Q: What does DFT (PBEsol) give for a Fe2CoNi(110) slab (space group Pmmm) (8.2 Å film) (remark: doubtful: it includes the strain energy of another functional's geometry)?
A: The surface energy is 2.76 J/m².

Q: What does DFT (PBE) give for a (010)-oriented film of Ba3Al2Si2 (about 10 Å thick, with La for the outermost Ba)?
A: The work function is 2.99 eV.